MgGeN2 (magnesium germanium nitride) [R-3m, no. 166], under uniaxial strain of +1.6% in the [0001] direction by PBE -> strain-induced change in total energy 2.999 meV/atom, uniaxial stress (+ tensile, − compressive) 6.375 GPa
tetragonal strontium tungsten oxide, biaxially strained by -3% in the (001) plane by PET-OMAD-S (machine-learned potential) -> strain-induced change in total energy 12.77 meV/atom, mean in-plane stress σ∥ (positive = tensile) -4.984 GPa
W2Mo2S7Se [Cm, no. 8], biaxially strained by +2.4% in the (100) plane by PET-OMat-S+D3(BJ) (machine-learned potential) -> strain-induced change in total energy 16.11 meV/atom, mean in-plane stress σ∥ (positive = tensile) 5.847 GPa
gallium aluminum nitride (GaAlN2) [P3m1, no. 156], biaxially strained by +0.8% in the (0001) plane by PET-OMat-S (machine-learned potential) -> strain-induced change in total energy 1.914 meV/atom, mean in-plane stress σ∥ (positive = tensile) 3.323 GPa